DFT results

According to transition-state theory with Eckart tunneling on PW6B95-D3(BJ)//ωB97X-D3(BJ), the bimolecular gas-phase abstraction step Br + Ta(CH3)3Cl2 → Ta(CH2)(CH3)2Cl2 + HBr (remark: not checked against measurements) has a log10 k at 100 °C (high-pressure limit, k in cm³ molecule⁻¹ s⁻¹) of -16.2, a log10 k at 200 °C (high-pressure limit, k in cm³ molecule⁻¹ s⁻¹) of -15.1, a log10 k at 300 °C (high-pressure limit, k in cm³ molecule⁻¹ s⁻¹) of -14.3 and a log10 k at 400 °C (high-pressure limit, k in cm³ molecule⁻¹ s⁻¹) of -13.8.
According to transition-state theory with Eckart tunneling on PW6B95-D3(BJ)//ωB97X-D3(BJ), the homogeneous gas reaction in which CoH(PF3)3 oxidatively adds CH3CH2I to afford CoH(C2H5)I(PF3)3 (remark: the same calculation in ωB97M-V missed its lab check on rates; may be far slower at low pressure; backside and radical paths weren't searched) has a log10 k at 100 °C (high-pressure limit, k in cm³ molecule⁻¹ s⁻¹) of -21.1, a log10 k at 200 °C (high-pressure limit, k in cm³ molecule⁻¹ s⁻¹) of -20.0, a log10 k at 300 °C (high-pressure limit, k in cm³ molecule⁻¹ s⁻¹) of -19.2 and a log10 k at 400 °C (high-pressure limit, k in cm³ molecule⁻¹ s⁻¹) of -18.7.